formula	symmetry	method	formation energy [eV per atom]
SrAg4BaO4	C2	MACE-MPA-0 (machine-learned potential)	-1.2